Compound  Space group  Theory  Remark  Heat of formation [eV per atom]
Mo2SeTe3  Pm  LDA  -  -0.36
AgBiSCl2  Cmcm  TM  doubtful: it includes the strain energy of another functional's geometry  -0.70
In3AlAs2Sb2  Fmm2  r²SCAN  -  -0.32
SrNiZnAl2  I4mm  GGA-PBEsol  -  -0.32
VMoN  P4/nmm  HSE  doubtful: it includes the strain energy of another functional's geometry  -0.67
InGa2BAs3P  Cm  r²SCAN  -  -0.20
SrCa2NP  P4/mmm  mBEEF  -  -1.04
Ag3Pt5  Amm2  r2SCAN-L  -  0.02
Ba2HgS2Br2  C2/m  GGA-PBEsol  -  -1.66
Ti3Zn2In  Cmmm  r²SCAN  -  -0.26
Na2HgSiS4  I-42m  WC  -  -0.78
Au3Co2NiO6  C2/m  r²SCAN  not the ground state  -0.89